First-principles data

Formula & Space group & Method & Remark & Energy of mixing from As2OS2 and As2OSe2 in the P1 structure [meV/atom] \\
\hline
triclinic As2OSeS & P1 & DFT-LDA & doubtful: it includes the strain energy of another functional's geometry & 10.24 \\